Relaxed structures from a DFT study of these cases:
- rutile TiO2 with 4 Zn for Ti and 8 Ta for Ti in 12 formula units; lowest arrangement found, stress-free
- anatase TiO2 with 4 Zn for Ti and 8 Ta for Ti in 12 formula units; lowest arrangement found, stress-free
- α-PbO2-type TiO2 with 4 Zn for Ti and 8 Ta for Ti in 12 formula units; lowest arrangement found, stress-free

They can include metastable forms, forms that only their symmetry keeps from distorting, and reference structures, such as a clean host or a free molecule. Many lattices were held, and may come from another functional. Learned potentials proposed many of the starting structures, and made any amorphous part.

A crystal, started in the rutile structure (Ta2ZnO6), relaxed in PBEsol with the lattice free:
{"group": "P4_2/mnm", "cell": {"a": 4.744, "c": 9.156}, "sites": [["O", "4g", 0.1896, 0.1896, 0.5], ["O", "8j", 0.2045, 0.2045, 0.1767], ["Ta", "4e", 0, 0, 0.3319], ["Zn", "2a", 0, 0, 0]]}

A crystal, started in the rutile structure (Ta2ZnO6), relaxed in r2SCAN+rVV10 with the lattice free:
{"group": "P4_2/mnm", "cell": {"a": 4.726, "c": 9.182}, "sites": [["O", "4g", 0.1897, 0.1897, 0.5], ["O", "8j", 0.2041, 0.2041, 0.1766], ["Ta", "4e", 0, 0, 0.3322], ["Zn", "2a", 0, 0, 0]]}

A crystal, started in the rutile structure (Ta2ZnO6), relaxed in LDA with the lattice free:
{"group": "P4_2/mnm", "cell": {"a": 4.701, "c": 9.097}, "sites": [["O", "4g", 0.1911, 0.1911, 0.5], ["O", "8j", 0.2038, 0.2038, 0.1755], ["Ta", "4e", 0, 0, 0.3321], ["Zn", "2a", 0, 0, 0]]}

A crystal, started in the columbite structure (24 O, 8 Ta and 4 Zn atoms), loosely relaxed in PBEsol with the lattice free:
36
Lattice="4.6742 0.007 -5.0232 4.7084 5.715 0.0239 4.724 -5.7065 5.0772" pbc="T T T"
Zn 4.679 1.013 -3.832
Ta 7.033 3.93 -3.772
O 6.048 2.244 -2.852
O 5.818 -0.725 -2.842
O 8.135 -2.162 -2.084
O 8.146 3.555 -2.075
O 3.641 0.631 -2.003
O 8.298 0.666 -1.988
Ta 4.708 -0.954 -1.234
Ta 9.364 -0.903 -1.242
Ta 11.758 1.821 -1.208
Ta 6.973 1.864 -1.228
O 10.458 0.65 -0.459
O 5.926 -2.152 -0.358
O 10.64 -2.115 -0.364
O 5.773 0.633 -0.436
O 1.133 0.713 -0.441
O 5.996 3.472 -0.351
O 8.03 -3.431 0.391
O 3.605 -0.718 0.4
O 8.275 -0.718 0.384
O 8.075 2.237 0.412
O 3.355 2.286 0.365
O 12.991 -0.623 0.548
Ta 2.321 -1.943 1.195
Zn 4.663 1.118 1.293
Ta 7.118 -1.911 1.396
Zn 9.443 1.009 1.374
O 10.526 -0.65 2.11
O 6.057 -3.444 2.191
O 5.779 -0.705 2.153
O 6.041 2.282 2.205
O 8.133 -2.194 2.944
O 8.268 0.697 2.99
Ta 7.092 -3.883 3.833
Zn 9.429 -0.861 3.841

A crystal, started in the columbite structure (24 O, 8 Ta and 4 Zn atoms), loosely relaxed in PBEsol with the lattice free:
36
Lattice="4.7266 0.0098 -5.0709 4.7172 5.718 -0.0197 4.6738 -5.6996 5.0329" pbc="T T T"
Ta 4.695 1.082 -3.858
Ta 7.121 3.731 -3.853
O 5.983 2.245 -3.032
O 5.834 -0.685 -2.95
O 8.153 -2.103 -2.23
O 3.74 0.615 -2.228
O 8.364 0.655 -2.188
O 8.157 3.624 -2.177
Ta 4.751 -0.96 -1.274
Ta 9.358 -0.928 -1.262
Zn 7.02 1.802 -1.291
Zn 11.757 1.903 -1.25
O 5.917 -2.158 -0.51
O 10.656 -2.094 -0.41
O 1.027 0.59 -0.352
O 5.67 0.623 -0.388
O 10.42 0.644 -0.424
O 5.962 3.586 -0.42
O 8.334 -0.591 0.323
O 8.182 -3.478 0.379
O 3.589 -0.667 0.372
O 13.022 -0.664 0.351
O 8.122 2.262 0.435
O 3.435 2.19 0.528
Ta 2.334 -1.9 1.201
Ta 9.402 1.047 1.193
Zn 7.021 -1.92 1.258
Ta 4.777 0.973 1.32
O 5.903 -3.556 2.038
O 5.975 2.259 2.003
O 10.499 -0.701 2.057
O 5.71 -0.577 2.144
O 8.386 0.607 2.85
O 8.153 -2.186 3.001
Zn 7.038 -3.897 3.67
Ta 9.331 -0.939 3.667

A crystal, started in the columbite structure (Ta2ZnO6), relaxed in PBEsol with the lattice free:
{"group": "P-1", "cell": {"a": 6.895, "b": 7.409, "c": 8.931, "alpha": 81.15, "beta": 86.73, "gamma": 64.53}, "sites": [["O", "2i", 0.009, 0.3329, 0.5617], ["O", "2i", 0.0582, 0.0256, 0.8626], ["O", "2i", 0.103, 0.627, 0.9903], ["O", "2i", 0.1673, 0.3637, 0.2593], ["O", "2i", 0.1838, 0.9681, 0.4123], ["O", "2i", 0.2498, 0.6878, 0.674], ["O", "2i", 0.2749, 0.305, 0.7941], ["O", "2i", 0.3229, 0.0014, 0.1056], ["O", "2i", 0.3522, 0.6483, 0.2316], ["O", "2i", 0.3969, 0.3545, 0.5199], ["O", "2i", 0.4376, 0.9481, 0.6589], ["O", "2i", 0.4839, 0.6983, 0.9136], ["Ta", "2i", 0.1008, 0.5232, 0.6437], ["Ta", "2i", 0.2141, 0.8069, 0.0199], ["Ta", "2i", 0.4379, 0.8791, 0.3034], ["Ta", "2i", 0.4538, 0.36, 0.3021], ["Zn", "2i", 0.0968, 0.0374, 0.6323], ["Zn", "2i", 0.2164, 0.3059, 0.0184]]}

A crystal, started in the columbite structure (Ta2ZnO6), loosely relaxed in r2SCAN+rVV10 with the lattice free:
{"group": "P-1", "cell": {"a": 6.887, "b": 7.392, "c": 8.921, "alpha": 81.18, "beta": 86.71, "gamma": 64.53}, "sites": [["O", "2i", 0.0077, 0.3337, 0.5619], ["O", "2i", 0.0585, 0.0262, 0.8629], ["O", "2i", 0.1032, 0.6267, 0.9891], ["O", "2i", 0.1681, 0.3623, 0.259], ["O", "2i", 0.1834, 0.9695, 0.4117], ["O", "2i", 0.2486, 0.6898, 0.6744], ["O", "2i", 0.2739, 0.3051, 0.7936], ["O", "2i", 0.3241, 0.0008, 0.1052], ["O", "2i", 0.3516, 0.6485, 0.2317], ["O", "2i", 0.3974, 0.3553, 0.5202], ["O", "2i", 0.4372, 0.9482, 0.6581], ["O", "2i", 0.4846, 0.6973, 0.9137], ["Ta", "2i", 0.1002, 0.5244, 0.6442], ["Ta", "2i", 0.2142, 0.8061, 0.0192], ["Ta", "2i", 0.4373, 0.8797, 0.3034], ["Ta", "2i", 0.4538, 0.3601, 0.3025], ["Zn", "2i", 0.0971, 0.0377, 0.6326], ["Zn", "2i", 0.2175, 0.3051, 0.0182]]}

A crystal, started in the columbite structure (Ta2ZnO6), loosely relaxed in LDA with the lattice free:
{"group": "P-1", "cell": {"a": 6.85, "b": 7.337, "c": 8.844, "alpha": 81.14, "beta": 86.72, "gamma": 64.44}, "sites": [["O", "2i", 0.0085, 0.3326, 0.5625], ["O", "2i", 0.0574, 0.0265, 0.8615], ["O", "2i", 0.103, 0.6255, 0.9899], ["O", "2i", 0.1691, 0.3613, 0.2586], ["O", "2i", 0.1827, 0.9689, 0.4128], ["O", "2i", 0.2482, 0.6903, 0.6747], ["O", "2i", 0.2751, 0.3043, 0.7955], ["O", "2i", 0.3217, 0.004, 0.104], ["O", "2i", 0.3524, 0.65, 0.2318], ["O", "2i", 0.3961, 0.3557, 0.5212], ["O", "2i", 0.435, 0.9489, 0.6579], ["O", "2i", 0.4859, 0.6972, 0.9144], ["Ta", "2i", 0.1006, 0.524, 0.6445], ["Ta", "2i", 0.2144, 0.8065, 0.0194], ["Ta", "2i", 0.4374, 0.8801, 0.3027], ["Ta", "2i", 0.4536, 0.36, 0.3025], ["Zn", "2i", 0.0965, 0.0373, 0.6322], ["Zn", "2i", 0.216, 0.3064, 0.0186]]}
